With DFT-LDA, we obtain for VNi₃ (P6₃/mmc) a DOS near EF (about ±0.4 eV) of 0.914 states/eV per atom. With DFT (PBEsol), we obtain for the (100) face of TiMn₂Ga₅ (I4/mmm) (film thickness 5.7 Å) a workfunction of 4.50 eV. With DFT (PBEsol), we obtain for the (100) surface of BaAu2GaGe (P4/nmm) (4.6 Å film) a theoretical bandgap energy of 0.00 eV. With r2SCAN+rVV10, we obtain for Ni₂B₂ClF₉ (P1) (near configuration) (remark: not the ground state) a total magnetization of the cell of 8 μB, a largest atomic spin magnetic moment of 1.774 μB and a pairwise interaction energy ΔE_int (positive = repulsive) of 0.780 eV. Calculations on a neutral H vacancy in TaTe2H (R3m) (28-atom cell, from the pure elements) with HSE06+D3(BJ) (remark: doubtful: it includes the strain energy of another functional's geometry) yield a formation energy of 0.70 eV. With DFT (r2SCAN), we obtain for the (010) face of Au₆Ag₅Sn (C2/m) (film thickness 13.1 Å) a DOS near EF (about ±0.2 eV) of 0.271 states/eV per atom. Calculations on a tantalum substitutional on scandium (next to 1 Pd, 4 Rh and 3 Zn) in Sc₄Rh₂PdZn (R3̄m) (1 out of 16) with DFT (r2SCAN) yield a lattice parameter along the a axis of 4.603 angstrom, a c lattice constant of 22.63 angstrom, an average nearest-neighbor distance at the 8-coordinate dopant site of 2.709 angstrom and a relative change in mean atomic volume of -0.135 %. With PET-OMat-S (machine-learned potential), we obtain for Fe₂Si₃Ge₅As₃P₅ (P1) a compression modulus of 89 GPa. With hybrid DFT (HSE06), we obtain for the (100) face of Sr₆MgAg (I4/mmm) (film thickness 8.6 Å) a DOS near EF (about ±0.2 eV) of 0.994 states/eV per atom. With DFT (PBEsol), we obtain for the (110) face of FePdNi₄ (C2/m) (film thickness 6.4 Å) an average nearest-neighbor distance ⟨dNN⟩ of 2.386 angstrom, a film thickness measured between the outermost atomic centers of 5.070 angstrom and a shortest interatomic distance of 2.368 angstrom. With DFT (r2SCAN), we obtain for a zirconium substitutional on hafnium in HfNb₂Mo (F4̄3m) (1 out of 8) an energy of substitution of 0.02 eV. With r2SCAN+SOC, we obtain for the (101̄1) face of Rh₃In₄ (R3̄m) (film thickness 11.5 Å) a DOS near EF (about ±0.2 eV) of 0.601 states/eV per atom.